{"formula": "bare Si(100), with buckled dimers (p(2×2))", "case": "one impact of a neutral 25 eV N atom, incident along the normal, on a line that passes 1.79 Å from Si at the top and 0.84 Å from Si 1.4 Å below the top, slab at 0 K", "xc": "r2SCAN molecular dynamics", "remark": "one trajectory, not a mean", "end-of-run kinetic energy of the non-escaping atoms at t = 324 fs [eV]": 8.23, "ΔPE at the last time step (324 fs) [eV]": 11.24, "final energy loss to the surrounding solid through damping after 324 fs [eV]": 5.21}